## LiGaS2 (I-42d)
HSE06 hybrid DFT results
calculated band gap: 4.3 eV
experiment: LiGaS2 (Pna21): band gap 4.15 eV

## ScZrN2 (P4/mmm)
DFT (PBEsol) results
shear modulus: 180 GPa
Young's modulus: 434 GPa

## CsCl-type IrGa (110)
RPA, on RPBE's structures results
adsorption energy of CO in the RPA: -1.56 eV

## CdP<sub>4</sub> (P2<sub>1</sub>/c, #14)
r2SCAN meta-GGA results
shear modulus: 32 GPa
Young's modulus: 83 GPa

## ZrSn(BO<sub>3</sub>)<sub>2</sub> (R-3, #148)
r2SCAN meta-GGA results
volume: 12 Å³ per atom

## Na2Ti3O7 (P21/m)
HSE06 hybrid DFT results
formation energy: -2.9 eV per atom
experiment: formation enthalpy -850 kcal/mol (298 K)

## CrGe<sub>8</sub>As<sub>7</sub>Te<sub>20</sub> (Cm, #8)
r²SCAN+rVV10 results
formation energy: 0.0 eV per atom

## RbCu<sub>3</sub>S<sub>2</sub> (C2/m, #12)
the study of doping limits (r²SCAN+rVV10, against HSE06's band edges) results
n-type doping limit below the conduction-band bottom: 0.88 eV
p-type doping limit above the valence-band top: -0.77 eV

## Sr2Cu2ZrS5 (C2/m)
r2SCAN meta-GGA results
electronic permittivity: 7.83
lowest optical vibration at Γ: 59 cm⁻¹
highest vibration at Γ, with the longitudinal shift: 339 cm⁻¹

## Ga2TeSe2 (Cc)
HSE06 hybrid DFT results
calculated least direct gap: 1.33 eV
calculated band gap with spin-orbit coupling: 1.27 eV

## Rb<sub>2</sub>LiYI<sub>6</sub> (Fm-3m, #225)
r2SCAN meta-GGA results
formation energy: -1.6 eV per atom

## LaAs2P3 (P21/m)
HSE06 hybrid DFT results
magnetic moment: 0.0 μB per atom